Simulation summary

| Compound | Symmetry | System | Method | Remark | Result |
|---|---|---|---|---|---|
| Cd3Zn5Se4Te4 | Cm, No. 8 | - | DFT-PBEsol | - | computed occupied-unoccupied gap 0.031 eV |
| In6Al2P5Sb3 | Pm, No. 6 | V_In^0 center (site 6 of 6), 32-atom simulation cell | DFT-PBEsol | doubtful: the moment doesn't fit the electron count, so bands are partly filled on this k-mesh | total spin magnetic moment of the cell 0.771 μB; maximum site-projected spin moment 0.123 μB |
| Sc3CrS6 | R-3, No. 148 | - | MACE-MPA-0 (machine-learned potential) | - | E_f -1.56 eV/atom |
| MnV2ZrO6 | R3, No. 146 | Mg_V center (site 1 of 2), 1 of 8 replaced | DFT-HSE06 | - | computed occupied-unoccupied gap 0.000 eV; total spin magnetic moment of the cell 7 μB; maximum site-projected spin moment 4.546 μB |
| Hf2SnS6 | P-31m | - | HSE06+D3 | - | computed VBM–CBM gap 1.48 eV |
| Co3Pt4Cu | P4/mmm | - | r²SCAN+rVV10 | doubtful: it includes the strain energy of another functional's geometry | E_f -0.16 eV/atom |
| L10 AuCu | P4/mmm | - | DFT (LDA) | - | D(E) averaged from about 0.4 eV below to about 0.4 eV above E_F 0.296 states/eV per atom |
| Ca2RhAl3(10-10) surface | P63/mmc, No. 194 | d_slab = 9.6 Å | DFT-r2SCAN | - | surface energy 0.96 J/m2 |
| InGaAl5P7 | R3m, No. 160 | P_Al^0 center (site 3 of 5), 42-atom cell, chemical potentials of the pure elements | DFT-PBEsol | - | E_form 2.82 eV |
| Zr6AuSn | Pm-3 | Bi substituting for Sn, 1 in 4 | MS-PBEl | - | D(E) averaged from about 0.4 eV below to about 0.4 eV above E_F 0.839 states/eV per atom |
| Ta2NbCr5N4 | P4mm, No. 99 | - | DFT-PBEsol | doubtful | a-axis lattice constant 2.971 angstrom; lattice parameter c 14.38 angstrom |
| Fe5Al8 | I-43m | Pb substituting for Al (11-fold site), 1 in 16 | r²SCAN+rVV10 | - | D(E) averaged from about 0.4 eV below to about 0.4 eV above E_F 0.403 states/eV per atom; spin polarisation near the Fermi level -23.69 %; total spin magnetic moment of the cell 17.46 μB; maximum site-projected spin moment 2.456 μB |
| LiSr4B3N6 | Im-3m, No. 229 | - | DD-RSH-CAM | - | computed maximum bandgap in the neighbourhood of the Fermi energy 4.175 eV; computed occupied-unoccupied gap 4.175 eV |
| CaZrIr2(110) surface | P4/mmm, No. 123 | d_slab = 4.5 Å | DFT-HSE06 | - | work function 3.52 eV |
| SrPd2InSi | P4/nmm, No. 129 | - | DFT-PBEsol | - | D(E) averaged from about 0.4 eV below to about 0.4 eV above E_F 0.528 states/eV per atom; modulus of rigidity (Hill average) 30.20 GPa; Young's modulus E in the Hill approximation 81.76 GPa; C11 129.4 GPa; C12 58.89 GPa; C13 83.98 GPa |
| Ru7Co(11-20) surface | P-6m2, No. 187 | d_slab = 4.0 Å | DFT (LDA) | doubtful: it includes the strain energy of another functional's geometry | surface energy 3.87 J/m2 |